Simulation summary

cubic platinum dialuminide (Fm-3m), fluorite-type structure, under a constant hydrostatic tension of 2 GPa, in tension along [100], other stresses relaxed, stress and strain counted from the hydrostatic state / DFT-r2SCAN / transverse strain (perpendicular to the load and to [010], at 1% tensile strain): -0.4 % / transverse strain (perpendicular to the load and to [010], at 2.5% tensile strain): -0.9 % / transverse strain (perpendicular to the load and to [010], at 5% tensile strain): -1.9 % / transverse strain (perpendicular to the load and to [010], at 7.5% tensile strain): -2.8 %
gaseous CBr, name: bromomethylidyne radical / G0W0@ωB97X-D3(BJ)//ωB97X-D3(BJ) (remark: not checked against measurements) / binding energy of occupied level 7 (counted from the highest, with levels of like energy grouped): 18.4 eV / binding energy of occupied level 8 (counted from the highest, with levels of like energy grouped): 19.4 eV / binding energy of occupied level 9 (counted from the highest, with levels of like energy grouped): 26.6 eV
amorphous La2O3 network, reaction La-O + HCl → La-Cl + H-O of one molecule with one La-O bond, at one 2.46 Å bond picked as typical, with the attacked La bonded to 7 O, and the leaving O to 4 La at angles of 104°, 106° and 135° to the bond / r²SCAN+rVV10 (remark: this method missed its lab check on reaction energies; a learned potential made the glass; other bonds change too; the search is unsure in glasses with a metal; the molecule falls apart with no barrier; the attacked bond doesn't fully break; includes a lasting rearrangement of the glass) / free energy of reaction (each gas at 1 bar, 25 °C): -0.88 eV / free energy of reaction (each gas at 1 bar, 400 °C): -0.32 eV / free energy of reaction (each gas at 1 bar, 900 °C): 0.39 eV
HO2⁻ oxidation of the Si–H bond in SiH2(NH2)-H in water (cluster model of H-rich nitride or polysilazane), 3 further explicit waters, etchant at 1 mol/L, an alternative to the lowest path found, multistep oxidation / PBE0-D3(BJ)/SMD//B3LYP-D4 (remark: this method missed its lab check; rough, as a constrained structure stands in for a saddle) / Gibbs energy barrier at 25 °C (largest rise from the reactants or any minimum reached first): 72.8 kJ/mol